First-principles data

ωB97M-V//ωB97X-D3(BJ) gives the gas-phase reaction Si(OCH3)3(CH2CH2CH3) + Si(NH2)4 → Si(NH2)(OCH3)2(CH2CH2CH3) + Si(NH2)3(OCH3) (second reactant: a molecular model of an amino group; surface modeled: silicon nitride) an Eckart tunnelling correction κ for the highest-energy TS at 100 °C of 1, an Eckart tunnelling correction κ for the highest-energy TS at 200 °C of 1, an Eckart tunnelling correction κ for the highest-energy TS at 300 °C of 1 and an Eckart tunnelling correction κ for the highest-energy TS at 400 °C of 1.